Calculated properties

crystal & space group & case & functional & remark & result \\
\hline
Al$_2$InNAs$_2$ & Imm2, orthorhombic & -2.25% equibiaxial strain in (100) & HSE06 & without LO-TO splitting & highest zone-center phonon frequency 761 cm-1 \\
Ir5Pt & Cmmm & +2% biaxial strain in the (001) plane & PET-MAD-S 1.6 (machine-learned potential) & - & lowest optical phonon at the zone centre (negative if imaginary) 75.24 cm⁻¹ \\
Pd$_2$Ta & Immm, orthorhombic & - & HISS & without LO-TO splitting & highest zone-center phonon frequency 217 cm-1 \\
chalcopyrite magnesium germanium phosphide & - & uniaxial strain ε = +2.4% along [001] & r2SCAN+D3(BJ) & without LO-TO splitting & highest zone-center phonon frequency 396 cm-1 \\
Hg$_2$SnMgS$_4$ & I$\bar{4}$2m, tetragonal & - & HSE06 & - & lowest optical phonon at the zone centre (negative if imaginary) 24.71 cm⁻¹ \\
InZn$_3$LaCa & P3m1, trigonal & in the BaLaZn$_3$In lattice & r2SCAN & - & density of states within about 0.2 eV of the Fermi level 0.694 states/eV per atom \\
Si2SnGe & Cc & - & HSEsol & - & volume 23.4 Å³/atom \\
ZnCuSr$_2$O$_4$ & P4/mmm, tetragonal & +2% equibiaxial strain in (001) & r2SCAN+D4 & - & density of states within about 0.2 eV of the Fermi level 0.092 states/eV per atom; energy relative to the unstrained cell 8.148 meV/atom; mean in-plane stress, positive in tension 3.995 GPa \\